First-principles data

Formula & Symmetry & Case & Theory & Remark & Isotropic ¹³C hyperfine coupling a [MHz] & Axial ¹³C hyperfine coupling b (A∥ = a + 2b) [MHz] \\
\hline
4H-carborundum & - & Si-site Sc paired with Si-site Mg, 4H polytype, charge +1, spin 2, on the hexagonal site of Si and the quasi-cubic site of Si, about Cs symmetry, nucleus: C with 3 Si at 1.85 to 1.87 Å and 1 Mg at 2.12 Å, 5.84 Å from the atom with the most spin, mean of 2 alike & r2SCAN on HSE06 geometries & the ground state is unsure; in a test radical the isotropic part was over 25% off the all-electron value & 17.2 & 10.9 \\
C & Fd-3m & Al on C's site next to Be on C's site, charge 0, spin 1/2, about Cs symmetry, nucleus: C with 3 C at 1.50 to 1.53 Å and 1 Al at 1.87 Å, 2.78 Å from the atom with the most spin, mean of 2 alike & r2SCAN on HSE06 geometries & in a test radical the isotropic part was over 25% off the all-electron value & 19.6 & 9.01 \\